Calculated properties

MgIn2 (Cm), (010) surface, 5.0-Å-thick slab by HSEsol => work function 4.0 eV
CuZn3Ga (Cmcm), (110) surface, 8.1-Å-thick slab by r2SCAN+rVV10 => work function 4.4 eV